Computed values

KPd5As3 [No. 63] by r2SCAN → ρ 7.84 g/cm3, energy above the convex hull of competing phases -19 meV/atom, cohesive energy of the solid 3.81 eV atom⁻¹, D(EF) 0.44 per eV per atom
Rb4PbP2Se8(100) surface [No. 72] by r2SCAN+rVV10 → surface formation energy 0.31 J m⁻²
orthorhombic perovskite ScVO3 by r2SCAN+U → atomic volume 10.3 A^3/atom
ThCo2Ga3 [No. 191] by r2SCAN, from the optical spectrum → ħω_p (Drude) 1.76 eV